Calculated properties

a free-standing (111) film of 5 cation layers cut from polar orthorhombic (Pca21) ZrO2, polar axis c, with 1 H2O taken up on each face per 46 Å² cell; r²SCAN+rVV10 (remark: not checked against measurements; it may have no barrier to the lower form; only metastable); average cation–OH bond length for 1-fold coordinated OH on the negative polar surface 2.02 Å; avg. Bader partial charge of OH (bound to 1 cation, negative polar surface) -0.64 e; mean bond distance to the cations for 2-coordinate OH on the negatively polarised face 2.16 Å; mean q_Bader of OH bound to 2 cations (P− surface) -0.68 e
a free-standing (101) film of 5 cation layers cut from tetragonal (P42/nmc) Hf0.5Zr0.5O2, indexed on a 3.6 × 3.6 × 5.2 Å cell, Hf and Zr in alternate planes, with 2 H2O taken up on each face per 45 Å² cell; r²SCAN+rVV10 (remark: not checked against measurements; it may have no barrier to the lower form; sensitive to the arrangement of H; only metastable); mean bond length of OH with 1 nearest-neighbour cation at the face of higher vacuum energy 2.02 Å; avg. Bader charge of 1-fold cation-coordinated OH on the slab face with higher E_vac -0.66 e; mean d(cation–OH) for OH bonded to 2 cations on the face with higher E_vac 2.15 Å; average Bader charge q(OH) at sites with 2 nearest-neighbour cations on the face of higher vacuum level -0.68 e; mean bond length of H₂O with 1 nearest-neighbour cation at the face of higher vacuum energy 2.23 Å; avg. Bader charge of 1-fold cation-coordinated H₂O on the slab face with higher E_vac 0.01 e